amorphous InGaZnO4, Zn atom (with a share of the trapped electrons; neighbours O at 1.96, 2.03 and 2.05 Å; nearest metal In at 2.67 Å; 1.94 Å from the defect) at an O vacancy holding one H (charge -1; as H on metal; the missing O was bonded to 1 In, 1 Ga and 1 Zn; nearest metals In at 1.8 Å, Zn at 1.9 Å, Ga at 2.1 Å, In at 2.7 Å and In at 3.5 Å) / DFT (r2SCAN) (remark: not checked against measurements; a learned potential made the glass; it may ionize in a larger cell; metals trap two of the electrons, and in HSE06 such forms are almost never as stable as charge +1; without the cell's charged background, about 0.2 eV higher per unit of positive charge; with the core hole its sign may differ) / Zn 1s XPS binding energy shift (initial-state approximation) referenced to the mean of all Zn sites in the defect-free film: 0.51 eV / initial-state zinc 1s core-electron binding energy minus that of the same atom without the defect: 0.67 eV